{"formula": "FeAsO3", "sg": "Pnma", "xc": "r²SCAN+U", "formation enthalpy [eV atom⁻¹]": -1.40}
{"formula": "Ca2MgPd2", "sg": "Immm, no. 71", "xc": "r2SCAN meta-GGA", "formation enthalpy [eV atom⁻¹]": -0.66}
{"formula": "Na2LiCu(CO3)(PO4)", "sg": "P21/m", "xc": "r²SCAN+U", "formation enthalpy [eV atom⁻¹]": -2.06}
{"formula": "Mg2Mn3O8", "sg": "P63mc, no. 186", "xc": "r²SCAN+U", "formation enthalpy [eV atom⁻¹]": -2.25}